Calculated properties

[RPBE] single silver adatom at the B-type step edge, with its triangular microfacet, on osmium (0001) (remark: the same calculation in r2SCAN+rVV10 missed its lab check on metal adatoms): energy change on adsorbing a free atom at the step's foot (negative if bound) = -2.397 eV
[RPBE] a single W adatom at an A step (with a square microfacet) of Hf(0001) (remark: the same calculation in r2SCAN+rVV10 missed its lab check on metal adatoms; the adatom is metastable, as it's lower once it enters or rearranges the surface; the slab's magnetism may be an artefact): energy change on adsorbing a free atom at the step's foot (negative if bound) = -6.238 eV